With r2SCAN+rVV10, we obtain for the (011) face of Cs₂TeO₄ in Pnma an E_surf of 0.3 J/m2.
Calculations on the (302) face of CaFe2O4-type CaCo₂O₄ (treated as non-magnetic) with r²SCAN yield an E_surf of 2.1 J/m2.
With r²SCAN, we obtain for the (210) surface of Zr3Zn2O in P4132 an E_surf of 1.8 J/m2.
Calculations on the (332) face of Tm₃Au₃Sb₄ in I4̄3d with r²SCAN (remark: may be polar) yield an E_surf of 1.0 J/m2.
With r²SCAN, we obtain for the (101) face of ScHf₂Sb in I4̄ an E_surf of 1.6 J/m2.
Calculations on the (100) face of Hf₃P in P4₂/n with r²SCAN yield an E_surf of 2.1 J/m2.
With r²SCAN, we obtain for the (201̄) face of Sc₂InS₄ in C2/m (remark: may be polar) an E_surf of 0.4 J/m2.
With r²SCAN, we obtain for the (101) face of Ba₂Pt₃Ge₅ in Ibam an E_surf of 0.7 J/m2.